| Compound | Symmetry | Method | Result |
|---|---|---|---|
| RhSi3P3 | P21 | r2SCAN+SOC | undoped conductivity over relaxation time (600 K) 1.7e-05 ×10¹⁸ per Ω m s |
| Sr3In2P4 | Pnnm | HSE06+SOC | undoped conductivity over relaxation time (600 K) 8e-06 ×10¹⁸ per Ω m s |
| La<sub>2</sub>CuAlS<sub>5</sub> | Cmc2<sub>1</sub> | r2SCAN+SOC | undoped conductivity over relaxation time (a, 600 K) 1.3e-05 ×10¹⁸ per Ω m s; undoped conductivity over relaxation time (b, 600 K) 7.8e-06 ×10¹⁸ per Ω m s; undoped conductivity over relaxation time (c, 600 K) 8.1e-06 ×10¹⁸ per Ω m s |
| Bi4O4Se3 | Amm2 | HSE06+SOC | undoped conductivity over relaxation time (c, 300 K) 1.2e-06 ×10¹⁸ per Ω m s |